Calculated properties

Formula	Symmetry	Functional	DOS near E$_{F}$ (about ±0.4 eV) [states/eV per atom]
ZrTa3Nb4N8	P3m1	r²SCAN	0.219